Within DFT-r2SCAN, Bi3Hf4Te (space group P-6m2) is found to have a B_0 of 87 GPa.
Within r2SCAN+rVV10, AlZn5La2 (space group Cmcm) is found to have a B_0 of 71 GPa.
V8GaC4 (space group C2/m) was studied in DFT-r2SCAN, where its B_0 equals 216 GPa.
Within DFT-PBEsol, ZnPt6Ta (space group P4/mmm) is found to have a B_0 of 269 GPa.
Within r2SCAN+rVV10, USbAs (space group P4/nmm) is found to have a B_0 of 82 GPa.
Within DFT-r2SCAN, Zn7SrO8 (space group P3m1) is found to have a B_0 of 130 GPa.
Within r2SCAN+rVV10, Ca2PO3N (space group Pnma) is found to have a B_0 of 105 GPa.
Within DFT-r2SCAN, GaSm3S6 (space group Cmc2_1) is found to have a B_0 of 67 GPa.
Within DFT-r2SCAN, KMo3Te3 (space group P63/m) is found to have a B_0 of 30 GPa.
Within DFT-r2SCAN, Ho3TaO7 (space group C2221) is found to have a B_0 of 157 GPa.
Hf2Ti3N5 (space group R-3m) was studied in DFT-r2SCAN, where its B_0 equals 274 GPa.
Y2MnFeO6 (space group P21/c) was studied in DFT-r2SCAN, where its B_0 equals 175 GPa.